With PBEsol on rescaled r2SCAN geometries, we obtain for the Ag-Cl pair (Ag on Cu's site and Cl on Cu's site) in Cu (Fm-3m) (108-site supercell, 3.50 Å apart, on lattice sites 3.57 Å apart, sharing 4 host neighbours) (remark: the same calculation in r2SCAN missed its lab check on indium's pairs in Cu and Ag) a binding energy (positive for attraction) of 0.039 eV.

Calculations on SiH2N(C(CH3)(NCH3))(CH3) adsorbed on Si-terminated IrSi(011) (axes b < a < c) with rev-vdW-DF2 yield a total net Bader charge summed over the adsorbate atoms of 0.38 e, a work function change upon adsorption at one adsorbate per 1.57 nm² of -1.24 eV and a top harmonic vibrational frequency of the adsorbed species of 3088 1/cm.